Computed values

rev-vdW-DF2 predicts that the reaction Si2H6* → 2 SiH3* on Si-terminated C54-TiSi2(111) precovered with 8.8 Si per nm² (1.36 nm² cell) has a Si···Si distance in the TS, breaking bond of 2.58 Å, a transition-state imaginary-mode wavenumber with immobile slab atoms, sign dropped of 195 cm⁻¹, a Bader charge on the adsorbate in the transition state (net) of 0.16 e and a ΔE_ZPE‡ for the forward reaction of -0.04 eV.
r2SCAN on r2SCAN+rVV10 geometries predicts that reacted Cl2 (split into Cl (on O) and Cl (on Hf)) on clean (-111)-oriented monoclinic HfO2 surface (at a coverage of 0.76/nm²) (remark: other products may be lower) has an E_vac(with adsorbate) − E_vac(without adsorbate) of 0.19 eV.
CCSD(T)//ωB97X-D3(BJ) gives gaseous AlCl(NH3) (name: amminechloroaluminium) (remark: not checked against measurements; the ion is at best metastable) a vertical photodetachment energy of the anion (loosely associated fragments) of 0.43 eV.
harmonic transition-state theory on r2SCAN+rVV10//rev-vdW-DF2 predicts that the decomposition SiFI* → SiF* + I* over Si-terminated PtSi(011), indexed with b < a < c (remark: the same calculation in rev-vdW-DF2 missed its lab check on barriers) has a base-10 logarithm of the forward reaction rate constant in s⁻¹ at 200 °C of 11.9, a base-10 logarithm of the forward reaction rate constant in s⁻¹ at 300 °C of 12.0, a base-10 logarithm of the forward reaction rate constant in s⁻¹ at 400 °C of 12.1 and a log₁₀(k_−1/s⁻¹), reverse step, per site with θ = 1 for each reacting adsorbate, T = 300 °C of 7.1.
rev-vdW-DF2//r2SCAN+rVV10 gives Mo(NtBu)2(NMe2)2 adsorbed on hydroxylated anatase TiO2(001), with 4.7 terminal OH per nm² (molecular adsorption, coverage 0.39 nm⁻²) (remark: not checked against measurements; the real surface's reconstruction is left out) an Ead (negative values indicate attraction to the surface) of -1.38 eV.
harmonic transition-state theory on r2SCAN+rVV10//rev-vdW-DF2 predicts that the reaction Ta(CH3)3Cl2* + H* → Ta(CH3)2Cl2* + CH4* on N-terminated ε-TaN(10-11) (remark: the same calculation in rev-vdW-DF2 missed its lab check on barriers; a lower path, on which other bonds change too, may exist; a much lower path may exist) has a log10 of the forward rate constant in site⁻¹ s⁻¹ at 200 °C and unit coverages of -6.2, a log10 of the forward rate constant in site⁻¹ s⁻¹ at 300 °C and unit coverages of -2.9, a log10 of the forward rate constant in site⁻¹ s⁻¹ at 400 °C and unit coverages of -0.5 and a log₁₀(k_−1/s⁻¹), reverse step, per site with θ = 1 for each reacting adsorbate, T = 300 °C of -5.9.
HSE06 on r2SCAN geometries gives an In atom (bonded to 5 O; to 6 O without the defect; 3.69 Å from the defect) at an O vacancy (charge 0; the missing O was bonded to 2 In and 1 Ga; nearest metals Ga at 1.6 Å, In at 2.2 Å, In at 2.6 Å, Ga at 3.0 Å and In at 3.6 Å) in indium gallium oxide (amorphous, 3 In per 1 Ga) (remark: such values missed their lab check, which had only other elements; a learned potential made the glass) a ¹¹⁵In nuclear quadrupole coupling constant (C_Q) of 308 MHz.
HSE06 on r2SCAN geometries predicts that a Zn atom (bonded to 4 O; 3.18 Å from the defect) at interstitial H (charge -1; as H on metal; nearest metals Zn at 1.6 Å, Zn at 1.9 Å, In at 2.7 Å, Zn at 2.9 Å and Zn at 2.9 Å) in indium zinc oxide (amorphous, 1 In per 3 Zn) (remark: such values missed their lab check; a learned potential made the glass; usually not the lowest form at this charge; includes a lasting rearrangement of the glass) has a nuclear quadrupole coupling constant C_Q of ⁶⁷Zn of 20.3 MHz.
optB88-vdW//rev-vdW-DF2 predicts that the dissociation step *CH3CH → *CH3 + *CH on the (211) facet of Rh (remark: the same calculation in rev-vdW-DF2 missed its lab check) has an Ea from the adsorbed reactant of 1.02 eV.
B2GP-PLYP-D3(BJ)//ωB97X-D3(BJ) predicts that the reaction MoFCl2(g) + e⁻ → MoCl2(g) + F⁻(g) (remark: not checked against measurements) has a 0 K thermochemical threshold energy of 1.87 eV.
PBEsol on HSE06 geometries gives a Si dangling bond (backed by three Si, a model of the Pb1 centre) (charge -1; 0.4 Å into the Si from the interface; nearest its centre are Si at 0.0 Å, Si at 2.3 Å and Si at 2.4 Å) in a stack of SiO2 on Si(001) (remark: atoms' shifts narrowly missed their lab check; one small model of the interface) an initial-state contribution to the defect-induced Si 2p binding-energy shift of an atom 4.0 Å from the defect's center of -0.36 eV and an initial-state contribution to the defect-induced Si 2p binding-energy shift of an atom 4.1 Å from the defect's center of -0.35 eV.
LAK with a full core hole on r2SCAN geometries predicts that an O atom (neighbours Ga at 1.82 Å (which has 4 O), In at 2.10 Å (5 O), In at 2.13 Å (6 O)) in InGaZnO4 in a low-density amorphous state at 4.75 g/cm³ (quenched sample no. 2, free of defects, convolved with a 1 eV broadening function, energies calibrated on the observed peak of ZnO) (remark: not checked against measurements; a learned potential made the glass) has an O K-edge σ_abs at peak 1 of 3 of 0.85 Mb, an oxygen K-edge photoabsorption cross section at peak 2 of 3 of 0.85 Mb and an absolute height of the 3rd of 3 oxygen K-edge absorption peaks of 0.44 Mb.
rev-vdW-DF2 predicts that cyclo-[C(CH(CH3)2)CH2CH2CH(CH3)CHCH] on Ru(0001) has a net charge of the adsorbed species by Bader analysis of -0.27 e, a Δφ on adsorption at 1.59 nm² per adsorbate of -1.02 eV and an upper end of the adsorbate's harmonic vibrational spectrum of 3015 cm⁻¹.
r2SCAN+rVV10 predicts that tricarbonyl(trimethylenemethane)ruthenium adsorbed on a full inhibitor layer of dichlorodimethylsilane (bound by SiMe2Cl2 + H* → SiC2H6Cl* + HCl; 2.6 per nm²), less one molecule per cell, on amorphous Si3N4 with 4.3 NH2 and 4.3 NH per nm² (1.16 nm² cell) (remark: not checked against measurements; one patch of a glass that a learned potential made; the slab has a lower form) has a molecular ΔE_ads (negative for binding) of -0.59 eV.
r2SCAN+rVV10 gives tricarbonyl(trimethylenemethane)ruthenium adsorbed on a full inhibitor layer of pyridine (bound by pyridine → C5H4N* + ½ H2; 4.7 per nm²), less one molecule per cell, on bare Cu(111) surface (simulation cell cross-section 1.48 nm²) (remark: not checked against measurements) a molecular ΔE_ads (negative for binding) of -0.59 eV.
DD-r2SCAN predicts that F on the O site (F_O) in α-quartz SiO2 (overall spin moment 1 μB when the defect charge is 0, 0 μB when it is -1, metastable arrangement when it is -1) (remark: one charge is never the lowest (negative U)) has a (0/−1) defect level above the top of the valence band of 7.98 eV and a (0/−1) defect level below the bottom of the conduction band of 2.60 eV.